MS2 gives a nanosheet of WSSe in P-3m1 (4 layers) an ionization potential of 4.6 eV. rSCAN predicts that the (100) surface of PbFCl-type PrOCl in P4/nmm (4.0 Å film) has an ionization potential of 5.3 eV. r2SCAN+D3(BJ) gives a nanosheet of HfS₃ in P2₁/m (1 layer) an ionization potential of 6.2 eV. DFT-PBEsol predicts that θ-Al₂O₃(1 0 0) in C2/m (17.4 Å film) has an ionization potential of 6.8 eV.